Calculated properties

compound & space group & theory & minimum pair distance r$_{min}$ around In sites [angstrom] \\
\hline
monoclinic InSe & C2/m & r2SCAN+D3(BJ) & 2.676 \\